Computed values

formula & space group & system & functional & remark & result \\
\hline
Ge$_{2}$AlTaO$_{6}$ & - & bismuth incorporated on the germanium sublattice in a sheet, on 1 of 6 sublattice sites & r2SCAN & doubtful & VBM depth below vacuum 3.67 eV \\
Mg$_{2}$CdZn$_{2}$Se$_{5}$ (magnesium cadmium zinc selenide) & Imm2 & (100) facet, 8.2 Å thick film & N12 & doubtful: it includes the strain energy of another functional's geometry & surface energy 0.31 J/m2 \\
Ca2NiAgC & P4/mmm & neutral Ag vacancy, 30-atom cell, from the pure elements & rev-vdW-DF2 & doubtful: it includes the strain energy of another functional's geometry & formation energy E$_{f}$ 0.62 eV \\
Sr$_{2}$CaNbO$_{6}$ (strontium calcium niobium oxide) & P2$_{1}$/c & neutral oxygen vacancy (site 1 of 3), 40-atom cell, μ$_{i}$ = μ$_{i}$(pure element) & WC & doubtful: it includes the strain energy of another functional's geometry & formation energy E$_{f}$ -0.30 eV \\
CdZn$_{2}$STe$_{2}$ & C222 & neutral tellurium vacancy, 24-atom supercell & PBE0-1/3 & - & computed width of the largest electronic gap close to E$_{F}$ 2.065 eV; computed HOMO-LUMO gap 2.065 eV \\
intermetallic Ta$_{4}$Mo & I4/m & (100) facet, 18.2 Å thick film & HSE06 & doubtful: it includes the strain energy of another functional's geometry & surface energy 3.12 J/m2 \\
Ga4Al2PAs5 & Pm & neutral As vacancy (site 5 of 5), 24-atom cell & HSE06 & doubtful: the moment doesn't fit the electron count, so bands are partly filled on this k-mesh & computed width of the largest electronic gap close to E$_{F}$ 0.427 eV; computed HOMO-LUMO gap 0.000 eV; net spin magnetisation per cell 0.750 μB; largest atomic spin magnetic moment 0.072 μB \\
orthorhombic Ba$_{2}$SiO$_{4}$ & - & antimony incorporated on the silicon sublattice, on 1 of 4 sublattice sites & PBEsol & - & net spin magnetisation per cell 1 μB; largest atomic spin magnetic moment 0.225 μB \\
CaV$_{2}$O$_{5}$ (calcium vanadium oxide) & Pmmn & - & DSH & - & computed HOMO-LUMO gap 5.088 eV; largest atomic spin magnetic moment 0.824 μB \\
MgHg₂STeSe & P1 & - & PBEsol & - & V/N 28.5 Å^3/atom \\
NiVO$_{4}$ (nickel vanadium oxide) & C2/c & (110) facet, 4.5 Å thick film & PBEsol & - & surface energy 0.32 J/m2 \\
In$_{2}$TiO$_{3}$ (indium titanium oxide) & Pnma & (100) facet, 17.9 Å thick film & vdW-DF-cx & doubtful: it includes the strain energy of another functional's geometry & surface energy 0.52 J/m2 \\